DFT results

| crystal | space group | case | functional | result |
|---|---|---|---|---|
| Pt4GeSi3 | Pm | [010] axis strained by +1%, remaining dimensions unchanged | GGA-PBEsol | computed band-gap energy 0.00 eV |
| TaMoSe4 | P-6m2 | - | rev-vdW-DF2 | a-axis lattice constant 3.378 angstrom; unit cell dimension c 12.94 angstrom; volumetric mass density 7.701 g/cm³; average nearest-neighbor distance 2.573 angstrom |